Simulation summary

Calculations on the reaction Zr-O + HBr → Zr-Br + H-O of one molecule with one Zr-O bond in Zr2Al2O7 with an amorphous structure (attack at Zr in 7-fold O coordination, breaking a typical 2.19 Å bond to O, which has 1 Al and 3 Zr nearest neighbors and bond angles of 101°, 105° and 114° with that bond) with transition-state theory on r2SCAN+rVV10 (remark: not checked against measurements; a learned potential made the glass; other bonds change too; the highest of 2 saddles; the attacked bond doesn't fully break; no tunnelling or back reaction) yield a log₁₀(k0/s⁻¹) at 25 °C, with the zero-point term absorbed into the prefactor k0 of 13.5, a log₁₀(k0/s⁻¹) at 400 °C, with the zero-point term absorbed into the prefactor k0 of 13.3 and a log₁₀(k0/s⁻¹) at 900 °C, with the zero-point term absorbed into the prefactor k0 of 13.3.

With transition-state theory on r2SCAN+rVV10, we obtain for the reaction Ge-Se + NH3 → Ge-NH2 + H-Se of one molecule with one Ge-Se bond in amorphous GeSe2 (at one 2.4 Å bond picked for a low transition state, with the attacked Ge bonded to 4 Se, and the leaving Se to 2 Ge at an angle of 79° to the bond) (remark: not checked against measurements; a learned potential made the glass; a higher saddle may lie on the way; no tunnelling or back reaction) a log₁₀(k0/s⁻¹) at 900 °C, with the zero-point term absorbed into the prefactor k0 of 13.6.

Calculations on the reaction Te-O + H2O → Te-OH + H-O of one molecule with one Te-O bond in TeO2 with an amorphous structure (for one representative 1.86 Å Te–O bond, attacked Te coordinated by 4 O, leaving O by 2 Te, Te–O–Te angle 156°) with transition-state theory on r2SCAN+rVV10 (remark: not checked against measurements; a learned potential made the glass; other bonds change too; no tunnelling or back reaction) yield a log₁₀(k0/s⁻¹) at 900 °C, with the zero-point term absorbed into the prefactor k0 of 13.0.

Calculations on the reaction Ti-O + H2 → Ti-H + H-O of one molecule with one Ti-O bond in SrTiO3 with an amorphous structure (at one 1.79 Å bond of the attacked TiO5 unit, selected for low transition-state energy, the leaving O bound to 1 Ti and 3 Sr at 108°, 119° and 131° from the bond) with transition-state theory on r2SCAN+rVV10 (remark: not checked against measurements; a learned potential made the glass; other bonds change too; reducing the cations instead may be far more favourable; includes the molecule's move from another atom, where it may react more easily; the attacked bond doesn't fully break; no tunnelling or back reaction) yield a log₁₀(k0/s⁻¹) at 25 °C, with the zero-point term absorbed into the prefactor k0 of 13.8, a log₁₀(k0/s⁻¹) at 400 °C, with the zero-point term absorbed into the prefactor k0 of 13.2 and a log₁₀(k0/s⁻¹) at 900 °C, with the zero-point term absorbed into the prefactor k0 of 12.9.

With transition-state theory on r2SCAN+rVV10, we obtain for the reaction B-O + HCl → B-Cl + H-O of one molecule with one B-O bond in B-doped silica glass with B/Si = 4/15 (simulated as Si30B8O72) (one representative bond, r = 1.37 Å, attacked atom B (neighbors O ×3), leaving atom O (neighbors B ×1, Si ×1, bond angle 131°)) (remark: not checked against measurements; the glass is a bond-switching model; the highest of 2 saddles; no tunnelling or back reaction) a log₁₀(k0/s⁻¹) at 25 °C, with the zero-point term absorbed into the prefactor k0 of 12.3, an intrinsic rate constant at 400 °C with the molecule in place at the bond (log10 of the value in s⁻¹) of 4.6, a log10 of the rate in s⁻¹, normalized per bond, at the equilibrium gas loading for 1 bar and 400 °C of -1.3, a log₁₀(k0/s⁻¹) at 400 °C, with the zero-point term absorbed into the prefactor k0 of 12.2, an intrinsic rate constant at 900 °C with the molecule in place at the bond (log10 of the value in s⁻¹) of 7.8 and a log10 of the rate in s⁻¹, normalized per bond, at the equilibrium gas loading for 1 bar and 900 °C of 1.5.

With transition-state theory on r2SCAN+rVV10, we obtain for the reaction Si-O + HCl → Si-Cl + H-O of one molecule with one Si-O bond in a-SiOCN (11 at.% H, Si40O40N18C10H14 supercell) (single representative site, bond length 1.66 Å, bond angle 120° at the leaving O, nearest neighbors 2 O, 1 N and 1 C for the attacked Si and 2 Si for the leaving O) (remark: not checked against measurements; the glass is a bond-switching model; the highest of 2 saddles; rough, as the saddle's unstable mode wasn't resolved; no tunnelling or back reaction) a log₁₀(k0/s⁻¹) at 900 °C, with the zero-point term absorbed into the prefactor k0 of 12.2.